monoclinic GaInCu2O4 (space group #10) (-3% axial strain in the [100] direction) was studied in PBEsol+D3(BJ), where its effective mass of electrons equals 0.48 m₀.